First-principles data

r2SCAN+rVV10 gives Al,H-codoped monoclinic HfO2 (P21/c) with Al on 6.25% of cation sites and H on 3.12% of anion sites (stress-free, one quasi-random Hf30Al2O62H2 cell) an Al effective coordination number of 5.3, a mean interatomic distance from Al to its bonded neighbors of 1.935 Å, a Hf effective coordination number of 6.7, a mean interatomic distance from Hf to its bonded neighbors of 2.118 Å, an O effective coordination number of 3.4 and a mean interatomic distance from O to its bonded neighbors of 2.109 Å.
r2SCAN+rVV10 predicts that Mg-Ti co-doped h-BN-like AlN (8.33% Mg, 8.33% Ti of cation sites), constrained to be planar (clamped to the wurtzite phase's (0001) plane at +3% biaxial strain, one quasi-random Al40Mg4Ti4N48 cell) has an Al effective coordination number of 4.2, a mean interatomic distance from Al to its bonded neighbors of 1.906 Å, a Mg effective coordination number of 4.6, a mean interatomic distance from Mg to its bonded neighbors of 2.029 Å, a Ti effective coordination number of 4.5 and a mean interatomic distance from Ti to its bonded neighbors of 1.947 Å.